Simulation summary

At the r²SCAN+rVV10 level, half-Heusler NiYSb shows an E$_f$ of -1.00 eV/atom.
According to TASK, LuLi$_3$I$_6$ (space group C2, #5) has a calculated bandgap of 4.76 eV.
According to r2SCAN, ZrO2: monoclinic ZrO2 with 3 C and 1 H added, and 2 O removed, in charge state +1, structure c08b47 has an E$_{rel}$ (start = 0) of -0.82 eV.
According to r2SCAN, OsTcHf$_2$(110) surface (space group Fm$\bar{3}$m, #225) has a work function Φ of 4.40 eV.
According to r2SCAN, the (101) surface of AcNiGe2 (space group I41/amd) (no spin) has a work function Φ of 3.14 eV.
According to r2SCAN, A15 Mo$_3$Ge(110) surface has a γ$_{surf}$ of 2.48 J m⁻².
According to r²SCAN+rVV10, BaCsAs(001) surface (space group P4/nmm, #129) has a γ$_{surf}$ of 0.28 J m⁻².
According to r²SCAN+rVV10, Pb$_2$Pt$_5$TiCs (space group P4/mmm, #123) has an E$_f$ of -0.64 eV/atom.